Computed values

r2SCAN meta-GGA predicts that AgLiC₂ [#187] (-1.5% biaxial strain in the (0001) plane) has a hole mass (harmonic mean over directions) of 1.260 m_e, an energy relative to the unstrained cell of 1.865 meV/atom and a mean in-plane stress, positive in tension of -1.030 GPa.
sX-LDA gives Sc₂LiNaS₄ [#156] (at 16 GPa) a calculated band gap of 1.65 eV.
r2SCAN meta-GGA gives Al₃Zn₂ [#164] (on the lattice of Au2Al3) (remark: doubtful) a density of states within about 0.2 eV of the Fermi level of 0.435 states/eV per atom.
MACE-MPA-0 (machine-learned potential) gives Hf7Ru [I4/mmm] (remark: doubtful: it relaxed to a cell whose proportions differ from the given one's by over 8%) a bulk modulus of 120 GPa.
DFT (PBEsol) gives Cd₃S₂Te [#8] (P1 order) (remark: doubtful: it relaxed to a cell whose proportions differ from the given one's by over 8%) a calculated band gap of 0.37 eV.
r2SCAN meta-GGA predicts that Mg₂BaSi₂O₇ [#15] (-1% uniaxial strain along [100]) (remark: without LO-TO splitting) has a top optical phonon of 1043 cm-1.
r2SCAN meta-GGA predicts that Mn₄TiTaB₂ [#38] (remark: doubtful) has a net moment of 1.09 μB/atom.
r2SCAN meta-GGA gives Mg4IrNiIn2 [P-6m2] a density of 6.347 g/cm³, a mean distance to the nearest neighbour of 2.689 Å, a lattice constant a of 4.560 Å, a lattice constant c of 8.394 Å and a mean distance from the Ni site to its 11 nearest neighbours of 2.861 Å.
DFT-LDA predicts that GaW₃ [#223] has a density of states within about 0.2 eV of the Fermi level of 0.391 states/eV per atom.
DFT (PBEsol) gives Mg2Cd2ZnSe5 [Imm2] (on the lattice of Mg2Cd2ZnS5) an onset of strong absorption (10 per μm) of 3.196 eV, a reflectance at 589 nm of 23.33 %, a refractive index at 589 nm of 2.865, an extinction coefficient at 589 nm of 0.096, a refractive index at 193 nm of 2.193 and an extinction coefficient at 193 nm of 1.993.
DFT (PBEsol) gives ZnCuCaGe₂ [#119] (remark: without LO-TO splitting) a top optical phonon of 257 cm-1.
HSE06+D3(BJ) gives C₂H₆Cd [#14] (at 6 GPa) (remark: without LO-TO splitting) a top optical phonon of 3234 cm-1.